Calculated properties

C<sub>12</sub>H<sub>6</sub>F<sub>6</sub>N<sub>2</sub>O (C2/c) by r2SCAN+rVV10 -> average net Bader charge per C atom 0.60 e, average net Bader charge per H atom 0.11 e, average net Bader charge per O atom -1.20 e, average net Bader charge per N atom -1.29 e, average net Bader charge per F atom -0.68 e
SrCuCr2O8 (P-1) by r2SCAN shifted to the HSE06 gap -> static refractive index n(0) 2.15, high-frequency dielectric constant 4.60, refractive index at 589 nm 2.22, optical birefringence (λ → ∞) 0.110, birefringence Δn at 589 nm 0.129, Abbe number 20